Calculations on LaOs2Si2 (I4/mmm) with DFT (LDA) yield a DOS within ~0.2 eV of EF of 0.486 states/eV per atom.
With DFT-PBE, we obtain for gray tin (Sn) (biaxially strained by -3% in the (001) plane) a DOS within ~0.2 eV of EF of 0.062 states/eV per atom.
With DFT-r2SCAN, we obtain for hcp Mg (P63/mmc) (+4.5% biaxial strain in the (10-10) plane) a DOS within ~0.2 eV of EF of 0.384 states/eV per atom, an average band velocity magnitude at EF of 9.911 10⁵ m/s, a ħω_p (directional average) of 7.628 eV, a directionally averaged resistivity–mean free path product of 10.38 10⁻¹⁶ Ω m² and an average in-plane stress (tensile positive) of 2.615 GPa.
With DFT-r2SCAN, we obtain for hexagonal close-packed Ag (under an applied pressure of 3 GPa) a DOS within ~0.2 eV of EF of 0.263 states/eV per atom, an average band velocity magnitude at EF of 14.26 10⁵ m/s, a ħω_p (directional average) of 9.373 eV, a Drude plasma frequency for light polarized in the basal plane of 9.398 eV, an intraband plasma frequency ωp (E ∥ c) of 9.323 eV and a directionally averaged resistivity–mean free path product of 8.278 10⁻¹⁶ Ω m². Experiment gives Ag (Fm-3m) at ambient pressure a plasma energy of 8.81 eV and a plasma energy of 9.17 eV (Drude fit to measured dielectric function).